At the SevenNet-0 (machine-learned potential) level, GaTaNb in P6$_3$/mmc, No. 194 shows a B$_0$ of 167 GPa.

According to r²SCAN, WZr$_2$SiGe in Pmc2$_1$, No. 26 (superlattice period 2 + 2) has a density of states N(E) averaged over approximately E$_F$ ± 0.4 eV of 0.323 states/eV per atom.

At the HSE12 level, a sheet of PbAt2 (two layers, parallel, At over Pb) shows a computed E$_g$ of 2.72 eV.

According to GGA-PBEsol, WGe2 in I4/mmm has a mean atomic volume of 14.9 A^3/atom.